Simulation summary

compound & space group & method & remark & S K-edge XANES first-peak cross section (BSE) [Mb] \\
\hline
Cu1 Hf1 S3 Tl1 & Cmcm & the Bethe-Salpeter equation for an X-ray absorption spectrum (on r²SCAN's bands) & at one of S's 2 sites & 0.17 \\